We ran r²SCAN on O at a vacancy trap on the Si sublattice of TaSi2 (P6222) (oxygen with 1 Si in its first coordination shell) and found that its Bader charge of O is -1.49 e and its Bader volume of O is 11.0 Å³.